Computed values

Compound; Symmetry; Method; Theoretical density [g/cm^3]; E_compound − E_competing phases [meV/atom]; Atomisation energy per atom [eV per atom]
Na2 O2 Pt1; Immm; r²SCAN+rVV10; 6.81; -17; 4.07